First-principles data

| Compound | Functional | Remark | Electron barrier [eV] | Hole barrier [eV] |
|---|---|---|---|---|
| R-3c Ni3C(01-12)/I4_1/a SrWO4(101) | r²SCAN+rVV10 with HSE06 band edges | this method failed a lab check: a barrier's change between two metals on one substrate | 1.43 | 4.52 |
| P63/mmc Sm(0001) on Fm-3m CaSe(100) | r²SCAN+rVV10 with HSE06 band edges | this method failed a lab check: a barrier's change between two metals on one substrate; 4f levels left out | 0.189 | 2.66 |